Compound & Space group & Method & Refractive index at long wavelengths & Electronic permittivity & Refractive index at 589 nm & Birefringence at long wavelengths & Birefringence at 589 nm & Abbe number \\
\hline
RbRaNbS4 & P21/m & r2SCAN+rVV10 shifted to the HSE06 gap & 2.17 & 4.73 & 2.30 & 0.077 & 0.095 & 12 \\